Computed values

When Ag2CuMnO4 (P2/m) (at 600 K) is calculated with r2SCAN+U, the phonon thermal conductivity along the a axis is 3.0 W m-1 K-1, the b-axis lattice thermal conductivity is 8.7 W m-1 K-1 and the lattice thermal conductivity κl in the c direction is 5.9 W m-1 K-1. We ran DFT (r2SCAN) on Al2GeSe (I-42d) (at 300 K) and found that its phonon thermal conductivity is 23 W m-1 K-1, its phonon thermal conductivity of the isotopically pure crystal is 24 W m-1 K-1, its κph with boundary scattering for 100 nm grains is 9.0 W m-1 K-1, its lattice thermal diffusivity is 14 mm²/s, its volumetric heat capacity at constant volume is 1.57 MJ/(m³ K) and its heat-capacity-weighted relative anharmonic linewidth (% of phonon frequency) is 0.75. We ran r2SCAN+rVV10 on Ba2SrSb2 (P-3m1) (at 300 K) and found that its phonon thermal conductivity along the a axis is 1.0 W m-1 K-1, its b-axis lattice thermal conductivity is 1.0 W m-1 K-1 and its lattice thermal conductivity κl in the c direction is 1.2 W m-1 K-1. We ran DFT (r2SCAN) on ZnAl4O7 (C2/c) (at 300 K) and found that its phonon thermal conductivity is 4.4 W m-1 K-1, its phonon thermal conductivity of the isotopically pure crystal is 4.4 W m-1 K-1, its κph with boundary scattering for 100 nm grains is 3.1 W m-1 K-1, its lattice thermal diffusivity is 1.8 mm²/s, its volumetric heat capacity at constant volume is 2.42 MJ/(m³ K) and its heat-capacity-weighted relative anharmonic linewidth (% of phonon frequency) is 3.7.